With r2SCAN+SOC, we obtain for InBSb2 (space group P3m1) (at 3 GPa) a density of electronic states g(E) within roughly 0.2 eV on either side of the Fermi level of 0.203 states/eV per atom and a Fermi velocity averaged over the Fermi surface of 4.793 10⁵ m/s.
Calculations on Al4Ir2NiPt (space group Pm, No. 6) with optB88-vdW yield a density of electronic states g(E) within roughly 0.2 eV on either side of the Fermi level of 0.441 states/eV per atom.
Calculations on AgCu5Sb2 (space group Amm2) (+2% biaxial strain in the (001) plane, other dimensions held) with GGA-PBE yield a density of electronic states g(E) within roughly 0.2 eV on either side of the Fermi level of 0.268 states/eV per atom, an E_strain of 7.600 meV/atom and a mean in-plane stress σ∥ (positive = tensile) of 3.757 GPa.
Calculations on ordered Sn0.4Ge0.2Si0.4 (space group Imm2, No. 44) with r2SCAN+rVV10 yield a density of electronic states g(E) within roughly 0.2 eV on either side of the Fermi level of 0.040 states/eV per atom.
Calculations on HfC (space group P63/mmc) with r²SCAN yield a density of electronic states g(E) within roughly 0.2 eV on either side of the Fermi level of 0.075 states/eV per atom.
Calculations on BiInNi4 (space group F-43m, No. 216) with GGA-PBEsol yield a density of electronic states g(E) within roughly 0.2 eV on either side of the Fermi level of 0.652 states/eV per atom and a maximum site-projected spin moment of 0.025 Bohr magnetons.
With GGA-PBEsol, we obtain for Al5Co2Cu2Ni (space group P4mm, No. 99) (+1.5% biaxial strain in the (001) plane, other dimensions held) a density of electronic states g(E) within roughly 0.2 eV on either side of the Fermi level of 0.368 states/eV per atom, a spin polarization P close to the Fermi level of 11.09 %, a maximum site-projected spin moment of 0.471 Bohr magnetons and a mean in-plane stress σ∥ (positive = tensile) of 4.990 GPa.
With r²SCAN, we obtain for AgCuAl3 (space group Cm) (+1.6% uniaxial strain along [100]) a density of electronic states g(E) within roughly 0.2 eV on either side of the Fermi level of 0.307 states/eV per atom, an E_strain of 1.265 meV/atom and a σ (uniaxial, tension positive) of 1.211 GPa.